Calculated properties

With HSE06, we obtain for Tl3BiPu2Se6 in C2/m a theoretical smallest valence-to-conduction band separation at the same k-point of 1.45 eV.
Calculations on tetragonal ZrAuSn2 in P4/nmm with r2SCAN yield an imaginary part of the dielectric constant due to interband transitions at 3 eV of 18 and an imaginary part of the dielectric constant due to interband transitions at 5 eV of 9.0.
Calculations on orthorhombic Rb2KAgCl4 in Cmcm with r2SCAN+rVV10 yield an energy separation ΔE to the next valence band of 0.00 eV.
Calculations on tetragonal Na2CdOTe in P4/mmm with r2SCAN yield an electron occupation of the 5p subshell per tellurium atom of 5.2 and a tellurium 5p band centre (filled states only, valence band top at zero) of -1.25 eV.
Calculations on tetragonal PtAuAl4 in P4/mmm with r2SCAN yield a ΔEf of -0.73 eV per atom.
Calculations on rhombohedral La2SiTe in R-3m with r2SCAN+rVV10 yield a mean Bader charge on lanthanum atoms of 1.57 e, a mean Bader charge on silicon atoms of -1.86 e and a mean Bader charge on tellurium atoms of -1.29 e.
With r2SCAN, we obtain for LaCu2Ag2 in I4/mmm a nearest-neighbour spacing d(Cu–Cu) of 2.40 Å, a nearest-neighbour Cu–Ag distance of 2.65 Å and a nearest-neighbour La–Cu distance of 3.13 Å.
With r2SCAN, we obtain for hexagonal HfNiP in P63/mmc an imaginary part of the dielectric constant due to interband transitions at 0.5 eV of 43, an imaginary part of the dielectric constant due to interband transitions at 0.75 eV of 20, an imaginary part of the dielectric constant due to interband transitions at 1 eV of 14, an imaginary part of the dielectric constant due to interband transitions at 1.25 eV of 16, an imaginary part of the dielectric constant due to interband transitions at 1.5 eV of 16 and an imaginary part of the dielectric constant due to interband transitions at 2 eV of 13.